First-principles data

* Si substituting for Mo at the asymmetric 60° grain boundary (-9 3 4)/(-5 -1 20) in C11b MoSi2, 3.32 antisite defects per nm², lowest-energy structure found: GGA-PBEsol (remark: not checked against measurements; a lower structure may exist) segregation energy from a substitutional site in bulk MoSi2 (negative if bound) (mean per antisite atom) -3.38 eV